amorphous In-Ga oxide (In:Ga = 3:1), O atom (bonded to 4 In at 2.15 to 2.23 Å), defect-free, quenched sample 7; HSE06 on r2SCAN geometries (remark: such values missed their lab check; a learned potential made the glass); ¹⁷O QCC (C_Q): -2.26 MHz
amorphous InGaO_x (In/Ga = 2/1), O atom (bonded to 2 In and 1 Ga; to 3 In and 1 Ga without the defect; 2.88 Å from the defect) at an O vacancy holding two H (charge 0; as two H on metals; the missing O was bonded to 2 In and 1 Ga; nearest metals Ga at 1.9 Å, In at 2.0 Å, In at 2.1 Å, In at 3.4 Å and In at 3.8 Å); r2SCAN meta-GGA (remark: such values missed their lab check; a learned potential made the glass; the structure isn't a minimum in HSE06; includes a lasting rearrangement of the glass); ¹⁷O QCC (C_Q): 4.91 MHz; electric field gradient asymmetry parameter: 0.47